Computed values

crystal, symmetry, theory, result
BaPt2In intermetallic, P63/mmc, r2SCAN, nearest-neighbour Pt–In distance 2.72 Å; nearest-neighbour Ba–Pt distance 3.22 Å
C17H12O4, P-1, r2SCAN+rVV10, number of 2p electrons per carbon atom in filled states 2.7; DOS-weighted average of E − E_VBM over occupied C 2p states -4.77 eV; number of 1s electrons per hydrogen atom in filled states 0.7; DOS-weighted average of E − E_VBM over occupied H 1s states -5.46 eV; number of 2p electrons per oxygen atom in filled states 4.5; DOS-weighted average of E − E_VBM over occupied O 2p states -3.90 eV
calcium yttrium telluride (CaY2Te3), P-3m1, r2SCAN+rVV10, Fermi-level density of states 0.39 per eV per atom
YRu2B2, Fddd, r2SCAN, number of 4d electrons per yttrium atom in filled states 1.8; E_F-referenced center of mass of the occupied Y 4d partial DOS -2.61 eV; number of 4d electrons per ruthenium atom in filled states 7.2; E_F-referenced center of mass of the occupied Ru 4d partial DOS -2.71 eV; number of 2p electrons per boron atom in filled states 2.4; E_F-referenced center of mass of the occupied B 2p partial DOS -3.32 eV
MnP-type rhodium silicide, -, r2SCAN, real relative permittivity (n² − k²) at 633 nm 19; imaginary part of the dielectric function at 633 nm 10
Mg4PtAu2 intermetallic, R-3m, r2SCAN, volume-specific absorption cross-section σ_abs/V of a small sphere in H₂O (400–700 nm) 16 μm²/μm³; volume-specific absorption cross-section σ_abs/V of a small sphere in H₂O (700–1350 nm) 4.0 μm²/μm³
LiLaTe2, Pmmn, r2SCAN+rVV10, conduction-band effective mass along a 0.38 m₀; electron effective mass along b 0.45 m₀; effective mass of electrons along the crystallographic c axis 0.78 m₀
Ag2FeGaO4, P-3m1, r2SCAN+U, formation energy -1.33 eV per atom